Simulation summary

Compound  Symmetry  Theory  Remark  Alloy formation enthalpy from the Pmm2 parent compounds GeSi7 and SnSi7 [meV/atom]
SnGeSi14  Amm2  HSE  doubtful: it includes the strain energy of another functional's geometry  3.447